Calculated properties

| Compound | Space group | Case | Theory | Remark | E_vac − E_VBM [eV] |
|---|---|---|---|---|---|
| Sb₄Se₃Te₃ | - | two-dimensional crystal | DFT (r2SCAN) | doubtful | 5.33 |
| LaLuO₃ | R3̄ | (0001) facet, 10.2 Å slab | HSE12s | - | 3.63 |
| GeBiSbTe4 | C2/m | sheet, 2 layers | r2SCAN+rVV10 | - | 4.86 |
| Zn2STe | R3m | (11-20) surface, 4.0 Å film | SCAN | - | 5.96 |
| RbGeF₂Cl | P2₁/m | (010) facet, 15.0 Å slab | SG4 | - | 5.78 |
| Tl2TiO3 | Pnma | (100) surface, 18.9 Å film | hybrid DFT (HSE06) | - | 5.43 |
| In₂HfO₅ | Cmcm | (001) facet, 5.4 Å slab | HISS+SOC | - | 6.84 |
| Bi₂Se₂Te | - | S at the Se position (S_{Se}) (3-fold site) in a sheet, doped with 12.5% sulfur | r2SCAN+D4 | doubtful | 5.64 |
| MgCdZn₂O₄ | I4̄m2 | (100) facet, 11.1 Å slab | DFT (PBEsol) | - | 4.51 |
| InSeF | C2/m | two-dimensional crystal, 1-layer-thick film | DFT (LDA) | - | 6.24 |
| Cd₂Zn₃S₂Se₃ | R3m | (112̄0) facet, 8.0 Å slab | HISS | - | 6.74 |
| Li3ClI2 | Imm2 | (100) surface, 4.3 Å film | HSE12s | - | 7.63 |
| MoTe₂ | - | two-dimensional crystal | LAK | - | 4.91 |
| Fr₂PdBr₆ | Fm3̄m | (111) facet, 6.2 Å slab | r2SCAN+D3(BJ)+SOC | - | 6.26 |
| AcHO₂ | P2₁/m | (010) facet, 12.2 Å slab | HSEsol | - | 4.71 |
| Ba₂GeNAs | P2₁/m | (010) facet, 6.3 Å slab | HSE12 | - | 3.02 |
| CsAlTe₂ | C2/c | (001) facet, 11.9 Å slab | hybrid DFT (HSE06) | - | 5.41 |
| Pb₄S₃Se | P2₁/m | (100) facet, 7.9 Å slab | DFT (PBEsol) | - | 4.58 |
| GeSi5 | P21/m | (010) surface, 7.7 Å film, hydrogen-capped | DFT (LDA) | - | 4.79 |
| Cd4ZnS4Te | Imm2 | (100) surface, 8.3 Å film | DFT (PBEsol) | - | 5.14 |
| Cs₂FeF₆ | P3̄m1 | (112̄0) facet, 6.1 Å slab | DFT (PBEsol) | - | 5.34 |
| CdO | - | (101̄0)-oriented film, thickness ≈ 13 Å | optB86b-vdW | - | 5.82 |
| CdHgTe₂ | Pnma | (001) facet, 18.0 Å slab | DFT (PBEsol) | - | 4.91 |
| NaSnF2Br | P21/m | (001) surface, 7.7 Å film | hybrid DFT (HSE06) | - | 6.26 |
| Cd4ZnS5 | - | (010) film, about 10 Å thick ({110} on the underlying cubic axes), with O for the outermost S | DFT (LDA) | - | 5.76 |
| MnPt₂Se₆ | C2/m | two-dimensional crystal, 1-layer-thick film | rVV10 | - | 5.53 |
| ThRhSb | F4̄3m | (110) facet, 11.7 Å slab | DFT (r2SCAN) | - | 3.56 |
| In₃GaPSb₃ | Cm | (010) facet, 6.6 Å slab | GAM | - | 4.72 |
| AlAsSiS | P3m1 | sheet, 1 layer | HSE06+D3 | doubtful | 6.24 |
| CdZn₂S₃ | Imm2 | (100) facet, 3.9 Å slab | HISS | - | 7.10 |
| ScIn₃GaN₅ | R3m | (112̄0) facet, 6.9 Å slab | DFT (r2SCAN) | - | 5.00 |
| MgSnPAs | Cc | (010) facet, 8.5 Å slab | optPBE-vdW | - | 5.49 |